DFT results

[HSE06 on r2SCAN geometries] low-density non-crystalline InGaZnO₄ (mass density 5.53 g/cm³), O atom (bonded to 2 In, 1 Ga and 1 Zn; 3.38 Å from the defect) at interstitial H (charge -1; as a hydroxyl; nearest metals Zn at 2.4 Å, Zn at 2.5 Å, Zn at 2.6 Å, In at 3.3 Å and Ga at 3.4 Å) (remark: such values missed their lab check; a learned potential made the glass; it may ionize in a larger cell; metals trap two of the electrons, and in HSE06 such forms are almost never as stable as charge +1; includes a lasting rearrangement of the glass): quadrupole coupling C_Q of ¹⁷O = 2.67 MHz
[HSE06 on r2SCAN geometries] amorphous indium gallium zinc oxide with an atomic ratio of In:Ga:Zn = 3:2:1, O atom (bonded to 2 In, 1 Ga and 1 Zn; to 1 In, 1 Ga and 1 Zn without the defect; 3.91 Å from the defect) at an O vacancy holding one H (charge +1; as H on metal; the missing O was bonded to 2 In and 2 Ga; nearest metals In at 2.0 Å, Ga at 2.3 Å, In at 2.3 Å, Ga at 2.4 Å and In at 2.9 Å) (remark: such values missed their lab check; a learned potential made the glass): quadrupole coupling C_Q of ¹⁷O = 2.94 MHz
[DFT-r2SCAN] amorphous indium gallium zinc oxide with an atomic ratio of In:Ga:Zn = 1:1:2, O atom (bonded to 1 In, 1 Ga and 1 Zn at 1.81 to 2.22 Å), defect-free, melt-quenched sample 1 (remark: such values missed their lab check; a learned potential made the glass): quadrupole coupling C_Q of ¹⁷O = 4.48 MHz, field-gradient asymmetry η = 0.80
[LAK on r2SCAN geometries] amorphous In-Ga-Zn oxide (In:Ga:Zn = 1:4:1), O atom (bonded to 1 In and 2 Ga; 3.58 Å from the defect) at interstitial H (charge +1; as a hydroxyl; nearest metals Ga at 2.4 Å, Ga at 2.5 Å, Ga at 2.6 Å, Ga at 2.6 Å and In at 2.7 Å) (remark: such values missed their lab check; a learned potential made the glass): quadrupole coupling C_Q of ¹⁷O = 3.30 MHz
[DFT-r2SCAN] amorphous In-Ga oxide (In:Ga = 2:1), O atom (neighbours Ga at 1.89 Å (which has 4 O), Ga at 1.93 Å (4 O), In at 2.17 Å (5 O), In at 2.56 Å (5 O); 1.69 Å from the defect) at an O vacancy (charge +2; the missing O was bonded to 3 In and 1 Ga; nearest metals In at 2.1 Å, Ga at 2.1 Å, In at 2.4 Å, In at 2.7 Å and Ga at 3.1 Å) (remark: such values missed their lab check; a learned potential made the glass): quadrupole coupling C_Q of ¹⁷O = 3.34 MHz, field-gradient asymmetry η = 0.32
[HSE06 on r2SCAN geometries] amorphous indium-gallium oxide (3:1 In:Ga), O atom (bonded to 2 In and 1 Ga; 3.17 Å from the defect) at interstitial H (charge -1; as H on metal; nearest metals In at 1.9 Å, In at 2.0 Å, In at 3.2 Å, In at 3.4 Å and In at 3.5 Å) (remark: such values missed their lab check; a learned potential made the glass; usually not the lowest form at this charge): quadrupole coupling C_Q of ¹⁷O = 5.18 MHz
[r2SCAN with semicore states] amorphous indium gallium zinc oxide with an atomic ratio of In:Ga:Zn = 3:1:1, O atom (bonded to 2 In and 1 Ga at 1.84 to 2.14 Å), defect-free, melt-quenched sample 1 (remark: such values missed their lab check; a learned potential made the glass): quadrupole coupling C_Q of ¹⁷O = 4.82 MHz
[DFT-r2SCAN] amorphous indium gallium zinc oxide with an atomic ratio of In:Ga:Zn = 10:1:1, O atom (bonded to 4 In; 3.75 Å from the defect) at an O vacancy (charge +2; the missing O was bonded to 4 In; nearest metals In at 2.3 Å, In at 2.4 Å, In at 2.4 Å, In at 2.8 Å and In at 3.4 Å) (remark: such values missed their lab check; a learned potential made the glass): quadrupole coupling C_Q of ¹⁷O = 2.28 MHz, field-gradient asymmetry η = 0.23
[DFT-r2SCAN] amorphous indium gallium zinc oxide with an atomic ratio of In:Ga:Zn = 2:1:2, O atom (bonded to 2 In and 2 Zn at 1.94 to 2.23 Å), defect-free, melt-quenched sample 4 (remark: such values missed their lab check; a learned potential made the glass): quadrupole coupling C_Q of ¹⁷O = 1.65 MHz, field-gradient asymmetry η = 0.42
[DFT-r2SCAN] amorphous indium-gallium oxide (1:2 In:Ga), O atom (bonded to 2 In and 1 Ga; 2.78 Å from the defect) at an O vacancy holding two H (charge 0; as two H on metals; the missing O was bonded to 4 Ga; nearest metals Ga at 1.6 Å, Ga at 2.1 Å, Ga at 2.3 Å, Ga at 2.3 Å and Ga at 3.2 Å) (remark: such values missed their lab check; a learned potential made the glass): quadrupole coupling C_Q of ¹⁷O = 5.88 MHz, field-gradient asymmetry η = 0.18
[DFT-r2SCAN] amorphous indium gallium zinc oxide with an atomic ratio of In:Ga:Zn = 3:1:2, O atom (bonded to 1 In, 1 Ga and 1 Zn at 1.94 to 2.16 Å), defect-free, melt-quenched sample 2 (remark: such values missed their lab check; a learned potential made the glass): quadrupole coupling C_Q of ¹⁷O = -4.03 MHz, field-gradient asymmetry η = 0.13
[LAK on r2SCAN geometries] amorphous In2O3, O atom (bonded to 4 In; 2.87 Å from the defect) at an O vacancy holding one H (charge +1; as H on metal; the missing O was bonded to 3 In; nearest metals In at 1.6 Å, In at 2.2 Å, In at 2.4 Å, In at 3.1 Å and In at 3.8 Å) (remark: such values missed their lab check; a learned potential made the glass; includes a lasting rearrangement of the glass): quadrupole coupling C_Q of ¹⁷O = 0.94 MHz
[LAK on r2SCAN geometries] amorphous gallium-zinc oxide (5:1 Ga:Zn), O atom (bonded to 2 Ga and 1 Zn; 2.11 Å from the defect) at an O vacancy (charge +2; the missing O was bonded to 3 Ga and 1 Zn; nearest metals Ga at 1.9 Å, Zn at 2.4 Å, Ga at 2.4 Å, Ga at 2.5 Å and Ga at 3.2 Å) (remark: such values missed their lab check; a learned potential made the glass): quadrupole coupling C_Q of ¹⁷O = 5.63 MHz
[DFT-r2SCAN] amorphous indium-zinc oxide (1:3 In:Zn), O atom (bonded to 2 In and 2 Zn; 3.18 Å from the defect) at an O vacancy (charge 0; the missing O was bonded to 1 In and 3 Zn; nearest metals Zn at 1.7 Å, Zn at 1.8 Å, In at 2.0 Å, Zn at 2.4 Å and In at 3.3 Å) (remark: such values missed their lab check; a learned potential made the glass): quadrupole coupling C_Q of ¹⁷O = -1.45 MHz, field-gradient asymmetry η = 0.84
[HSE06 on r2SCAN geometries] amorphous indium gallium zinc oxide with an atomic ratio of In:Ga:Zn = 2:1:1, O atom (bonded to 1 In and 2 Ga at 1.85 to 2.14 Å), defect-free, melt-quenched sample 6 (remark: such values missed their lab check; a learned potential made the glass): quadrupole coupling C_Q of ¹⁷O = 5.25 MHz
[HSE06 on r2SCAN geometries] amorphous indium gallium zinc oxide with an atomic ratio of In:Ga:Zn = 1:3:2, O atom (bonded to 1 Ga and 2 Zn at 1.87 to 2.04 Å), defect-free, melt-quenched sample 7 (remark: such values missed their lab check; a learned potential made the glass): quadrupole coupling C_Q of ¹⁷O = 2.03 MHz